low-density amorphous InGaZnO4 (5.53 g/cm³), O atom (neighbours Ga at 1.81 Å (which has 4 O), Zn at 2.11 Å (4 O), In at 2.24 Å (4 O), In at 2.49 Å (5 O); 2.14 Å from the defect) at an O vacancy (charge +2; the missing O was bonded to 2 In and 1 Ga; nearest metals In at 2.2 Å, Ga at 2.3 Å, In at 2.4 Å, In at 3.3 Å and Ga at 3.6 Å), 1 eV broadening, energy scale calibrated to ZnO's measured peak; r2SCAN with a full core hole (remark: such values missed their lab check; a learned potential made the glass); onset energy of the oxygen K-edge NEXAFS spectrum at the 0.25 Mb level: 531.90 eV; center of gravity of the O K-edge absorption from 528 to 548 eV: 538.21 eV; O K-edge XANES peak energy (peak 1 of 5): 533.3 eV; energy position of oxygen K-edge XANES peak 2 of 5: 534.8 eV; O K-edge XANES peak position (peak 3 of 5): 538.1 eV; O K-edge XANES peak energy (peak 4 of 5): 543.1 eV